Simulation summary

Within RPBE on rescaled r2SCAN geometries, (111) cleavage with Sc replacing Ir atoms at the fracture plane in iridium (Ir) in No. 225 (Sc areal density 3.91 nm⁻², i.e. 1 per 4 in-plane primitive cells, uncharged cell, interlayer spacing 2.22 Å at the cut) (remark: the same calculation in r2SCAN missed its lab check) is found to have a relaxed ΔW_sep per Sc atom (bulk-to-surface E_seg, negative if embrittling) of -0.24 eV and a change in relaxed work of separation ΔW_sep/W_sep,0 relative to the pure crystal of -3.6 %.